Simulation summary

[WC] Sr3CaPt4Ga2 (space group C2) (remark: doubtful: it includes the strain energy of another functional's geometry): energy of mixing from Ca2Pt2Ga and Sr2Pt2Ga in the Immm structure = 6.602 meV/atom